Q: What does PBE+U give for hexagonal barium manganite (BaMnO3) (space group P6_3mc, hexagonal) (remark: in its own antiferromagnetic order)?
A: The net magnetic moment is 0.00 μB/atom.

Measurements on Y3Fe5O12 (Ia-3d) find a band gap of 2.8 eV.
Task: estimate the LC-ωPBE result for cubic YIG (Y3Fe5O12) (space group Ia-3d, cubic) (structure from r2SCAN with a Hubbard U correction).
Answer: calculated band gap 8.45 eV